Calculated properties

ErPdIn in P-62m, (11-21) surface
functional: r2SCAN
surface energy: 1.2 J/m2

GeO5SnSr in C2/c, No. 15
functional: HSE06
theoretical E_g (direct): 4.42 eV
theoretical E_g (with SOC): 4.35 eV
calculated density: 5.49 g/cm^3
E_compound − E_competing phases: -17 meV/atom

GeNi5 in Cmme, No. 67
functional: r2SCAN
RMS Fermi velocity v_F,rms: 1.67 10⁵ m/s
plasma frequency along the a axis: 2.60 eV
plasma frequency along the b axis: 2.97 eV
plasma frequency for light polarized along c: 1.98 eV

Ag2S4SiSr in I222, No. 23
functional: HSE06
theoretical E_g (direct): 2.14 eV

CuOPmSe in P4/nmm, No. 129
functional: r2SCAN
calculated density: 7.30 g/cm^3
E_compound − E_competing phases: -9 meV/atom

Pd6Rh7 in R-3m, No. 166
functional: r2SCAN
theoretical band gap: 0.0 eV

CdNb2Ru3 in P4/mmm, No. 123
functional: anisotropic Eliashberg theory in r²SCAN
r2SCAN superconducting critical temperature from the anisotropic Eliashberg equations with any spin–orbit coupling (SOC) correction applied: 0.0 K

S7Sc5 in C2/m, No. 12
functional: PBEsol
volume: 19 Å3/atom